Computed values

bare (111)-oriented copper surface, surface Cu atom (bonded to 9 Cu, and to Ga of the adsorbate; level with the adsorbate-free surface's top heavy atom; one of 3 alike) beside intact adsorbed GaEt3, at a coverage of 1.14/nm² by r2SCAN+rVV10 → Cu-Cu bond length (min) 2.52 angstrom, largest bond length d(Cu–Cu) 2.53 angstrom, copper–gallium bond distance to the adsorbate 2.68 angstrom